Simulation summary

[r2SCAN meta-GGA] BaCuTeO6 (space group P-31c): atomic volume = 14.7 Å³ per atom
[MACE-MPA-0 (machine-learned potential)] K2SrO2 (space group P-3m1): atomic volume = 24.9 Å³ per atom
[SevenNet-0 (machine-learned potential)] SnC (tin monocarbide) (space group P63mc), uniaxial [11-20] strain of -1.6%: atomic volume = 16.3 Å³ per atom
[rVV10] SbBSe (space group R-3m): atomic volume = 19.8 Å³ per atom